[PBEsol] PRu2Sb in Pmn21, (100) surface plane, 6.3 Å thick (remark: doubtful: it includes the strain energy of another functional's geometry): surface energy = 1.46 J/m²